Calculated properties

titanium iridium germanide (Ti<sub>2</sub>IrGe<sub>2</sub>) in P4/mnc by PET-OMat-S (machine-learned potential) -> stiffness matrix element C44 84.49 GPa, Poisson's ratio ν<sub>H</sub> in the Hill approximation 0.287, polycrystalline longitudinal sound velocity 5.149 km/s, transverse elastic wave velocity in the polycrystal 2.814 km/s, θ<sub>D</sub> from elastic constants 373.7 K
AgBi3O4Br2 in Amm2, Ge substituting for Bi (site 2 of 3), 1 in 9 by PET-OMat-S+D3(BJ) (machine-learned potential) -> substitution energy 0.79 eV
2H-barium nickelate, iron incorporated on the nickel sublattice, on 1 of 6 sublattice sites by OFR2 (remark: doubtful: it includes the strain energy of another functional's geometry) -> substitution energy -1.20 eV
tolbachite (copper(II) chloride), ultrathin sheet, layer count 2 by r2SCAN+D3(BJ) -> EA 6.36 eV
tantalum chromium aluminum carbide (TaCrAlC) in P6<sub>3</sub>mc, (10-10) slab, thickness t = 5.1 Å by AM05 (remark: doubtful) -> spin polarisation of the electronic states near the Fermi level 5.62 %
Fe-Pt-Ni compound Fe<sub>2</sub>Pt<sub>5</sub>Ni<sub>3</sub> in P4/mmm, (101) slab, thickness t = 10.6 Å by hybrid DFT (HSE06) -> theoretical energy gap 0.00 eV
CeSb in Fm-3m, (001) surface, 9.4 Å film by DFT (r2SCAN) -> vacuum work function 3.66 eV
U-Ir-Ga-Sn compound U<sub>4</sub>Ir<sub>4</sub>GaSn in P4/m by HISS -> theoretical energy gap 0.00 eV
Pd-Au-Zn compound Pd<sub>6</sub>AuZn<sub>2</sub> in Fmmm, (010) slab, thickness t = 10.9 Å by r2SCAN+SOC -> vacuum work function 4.84 eV
ordered Sr<sub>0.5</sub>Ca<sub>0.5</sub>CrO<sub>4</sub> in I-4m2, neutral oxygen vacancy (site 2 of 2), supercell size: 36 atoms by hybrid DFT (HSE06) -> theoretical largest gap near E<sub>F</sub> 1.982 eV, theoretical HOMO-LUMO gap 1.982 eV, net spin magnetisation per cell 2 μB, largest single-site spin moment (m<sub>max</sub>) 1.476 μB
Sr-Au-In compound SrAuIn in Pnma, (010) slab, thickness t = 7.1 Å by PET-OMat-S (machine-learned potential) -> surface energy γ 0.62 J/m²
ordered Li<sub>2</sub>SiTe<sub>0.5</sub>Se<sub>2</sub>S<sub>0.5</sub> in Cm by PET-OMat-S+D3(BJ) (machine-learned potential) -> transverse elastic wave velocity in the polycrystal 2.082 km/s, θ<sub>D</sub> from elastic constants 245.9 K